First-principles data

r2SCAN+rVV10 predicts that Ag4PtSe3 (P-1) has a volume of 19.8 Å³/atom. In experiments on BiFeO3 (R3c), the density is 8.4 g/cm³. DFT-r2SCAN predicts that BiFeO₃ (Cc) has a density of 7.09 g/cm³ and a cohesive energy of 4.48 eV/atom. DFT-r2SCAN gives V₄Fe₃Si (Fmm2) a formation energy of 0.09 eV/atom. r2SCAN+rVV10 gives SrV₃NSe₄ (C2/m) a computed least direct gap of 0.32 eV. DFT-r2SCAN gives Nb₄Tc₂O₁₅ (C2/c) a formation energy of -2.42 eV/atom. r2SCAN+rVV10 gives Mn₂CdSn (I4/mmm) a density of 7.97 g/cm³, a cohesive energy of 2.92 eV/atom and a states at Fermi level of 0.608 per eV per atom. DFT-r2SCAN gives Cr₂GaGe (P4/nmm) a density of 6.69 g/cm³, an energy above competing phases of 66 meV/atom, a cohesive energy of 3.43 eV/atom and a states at Fermi level of 0.26 per eV per atom. DFT-r2SCAN predicts that Mn₃InAl₅ (P4/nmm) (remark: the magnetic order is undecided) has a net magnetic moment of 0.01 μB/atom. DFT-r2SCAN predicts that Ag2InGe (Cmcm) has a net magnetic moment of 0.00 μB/atom. r2SCAN+U gives YCrNbO₆ (Pna2₁) a net magnetic moment of 0.22 μB/atom. DFT-r2SCAN predicts that LaYO₃ (R3̄) has a formation energy of -3.72 eV/atom. DFT-PBEsol predicts that Mg₃Hf₂Ta₂O₂N₆H₂ (R3̄m) has a net magnetic moment of 0.00 μB/atom. DFT-HSE06 gives Na₂ZnSnO₄ (I4̄2m) a computed least direct gap of 3.25 eV and a computed band gap with spin-orbit coupling of 3.25 eV. r2SCAN+rVV10 predicts that PdCu₂Sb₂ (Pmn2₁) has a volume of 18.7 Å³/atom. Experiment gives FeO (NaCl type, Fm-3m) a bulk modulus of 146 GPa (298 K, nonstoichiometric FexO, independent of x; isothermal, with pressure derivative 4, hydrostatic X-ray compression). r2SCAN+U predicts that FeO (C2/c) has a bulk modulus of 150 GPa. DFT-r2SCAN predicts that Sr₃Ta₃Ni₄ (R3̄m) has a volume of 26.8 Å³/atom.